Computed values

LiBaCeBr6 (space group P-31c) by r2SCAN+U → ΔE to next VB (same spin) 0.00 eV, ΔE to VB top of opposite spin 1.40 eV